Simulation summary

orthorhombic LaOSe (Cmce) by HSE06+SOC → σ/τ (undoped, 900 K) 0.0057 ×10¹⁸ per Ω m s
monoclinic silver zinc gallium telluride (AgZnGaTe$_3$) (Cm), positive charge carriers (holes) by r2SCAN+SOC (remark: The undoped crystal's own electrons and holes change the coefficient by 10 μV/K or more up to 10¹⁸ per cm³ at 600 K and up to 10¹⁹ at 900 K, and the second set's often at heavier doping and lower temperature too. Those values, of which some even have their sign reversed, hang on the gap, and on giving electrons and holes the same relaxation time. r2SCAN usually makes a gap too narrow. HSE06 gives these bands a gap of 0.83 eV) → 300 K Seebeck coefficient when doped to 1e+18 carriers per cubic centimeter 421 μV/K, 300 K Seebeck coefficient when doped to 1e+19 carriers per cubic centimeter 243 μV/K, 300 K Seebeck coefficient when doped to 1e+20 carriers per cubic centimeter 116 μV/K, 300 K Seebeck coefficient when doped to 1e+21 carriers per cubic centimeter 25 μV/K
cubic Bi$_{12}$SiO$_{20}$ (I23) by r2SCAN → specific isochoric heat capacity c$_v$ at T = 298 K 0.237 J/g·K
rhombohedral scandium hafnium nitride (Sc$_5$Hf$_3$N$_8$) (R$\bar{3}$m) by r2SCAN → one-dimensional rms displacement of Sc atoms at 0 K 0.038 angstrom, one-dimensional rms displacement of Hf atoms at 0 K 0.026 angstrom, one-dimensional rms displacement of N atoms at 0 K 0.050 angstrom
rhombohedral cesium cerium sulfide (CsCeS$_2$) (R$\bar{3}$m) by r2SCAN+rVV10 → net spin moment 0.2 μB per atom
CoU2O6 (P321), at 300 K by r2SCAN+U → median mean free path of heat-carrying phonons 54 nm, median v$_g$ (heat carriers) 2.3 km/s, median τ of heat-carrying phonons 20 ps
Tl2PbCu(NO2)6 (Fmmm) by r2SCAN → Tl phonon band center 32 1/cm, Pb phonon band center 71 1/cm, Cu phonon band center 167 1/cm, N phonon band center 708 1/cm, O phonon band center 415 1/cm
trigonal calcium nickel fluoride (CaNi$_2$F$_6$) (P$\bar{3}$1m) by r2SCAN+U and HSE06 → ν of the strongest IR band 378 1/cm, infrared intensity I$_{IR}$ of the strongest IR-active phonon 1096 km/mol, sum of IR intensities 2040 km/mol, max. polar LO freq. 525 1/cm
CuInZrSe2S (Cmcm) by r2SCAN+SOC (remark: The undoped crystal's own electrons and holes change the coefficient by 10 μV/K or more up to 10¹⁸ per cm³ at 600 K and up to 10¹⁹ at 900 K, and the second set's often at heavier doping and lower temperature too. Those values hang on the gap, and on giving electrons and holes the same relaxation time. r2SCAN usually makes a gap too narrow. HSE06 gives these bands a gap of 0.79 eV) → S$_{undoped}$(300 K) with DOS scattering 592 μV/K, S$_{undoped}$(600 K) with DOS scattering 299 μV/K, S$_{undoped}$(900 K) with DOS scattering 174 μV/K
NiMnO2F2 (P2/c), at 300 K by r2SCAN+U → frequency ω at which the normalized cumulative κ$_L$ of 100 nm grains reaches 50% 124 1/cm, frequency ω at which the normalized cumulative κ$_L$ of 100 nm grains reaches 90% 278 1/cm
LaPdBi (F-43m), holes by r2SCAN+SOC (remark: The undoped crystal's own electrons and holes change the coefficient by 10 μV/K or more up to 10¹⁸ per cm³ at 300 K, up to 10¹⁹ at 600 K and up to 10²⁰ at 900 K, and the second set's often at heavier doping and lower temperature too. Those values, of which some even have their sign reversed, hang on the gap, and on giving electrons and holes the same relaxation time. HSE06 gives these bands a gap of 0.24 eV) → maximum S²σ/τ at 900 K for abs(S) ≥ 100 μV/K 16 ×10¹⁰ W/(m K² s)
cubic lanthanum yttrium oxide (LaY$_3$O$_6$) (Ia$\bar{3}$), electron transport by r2SCAN+SOC → maximum S²σ/τ at room temperature for abs(S) ≥ 100 μV/K 5.1 ×10¹⁰ W/(m K² s)
TaRhGe (F-43m), at 300 K by r2SCAN → frequency ω at which the normalized cumulative κ$_L$ reaches 50% 75 1/cm, frequency ω at which the normalized cumulative κ$_L$ reaches 90% 156 1/cm
hexagonal Na$_3$P (P6$_3$/mmc), positive charge carriers (holes) by HSE06+SOC → 900 K Seebeck coefficient when doped to 1e+18 carriers per cubic centimeter 702 μV/K, 900 K Seebeck coefficient when doped to 1e+19 carriers per cubic centimeter 617 μV/K, 900 K Seebeck coefficient when doped to 1e+20 carriers per cubic centimeter 421 μV/K, 900 K Seebeck coefficient when doped to 1e+21 carriers per cubic centimeter 228 μV/K
Mg2Si2As3P (C2) by r2SCAN → phonon-induced slope of E$_g$(T) at room temperature without thermal expansion -0.31 meV/K, zero-point vibrational correction to the bandgap without lattice expansion -69 meV, phonon-induced band gap shift at room temperature (fixed lattice, including zero-point motion) -128 meV
monoclinic calcium zirconium tin nitride (Ca$_3$Zr$_2$SnN$_6$) (C2/m) by r2SCAN → rms displacement of Sn along the a axis at 298 K 0.060 angstrom, u$_{rms}$(Sn) along b at 298 K 0.060 angstrom, u$_{rms}$,∥c(Sn, 298 K) 0.064 angstrom, rms displacement of N along the a axis at 298 K 0.068 angstrom, u$_{rms}$(N) along b at 298 K 0.068 angstrom, u$_{rms}$,∥c(N, 298 K) 0.067 angstrom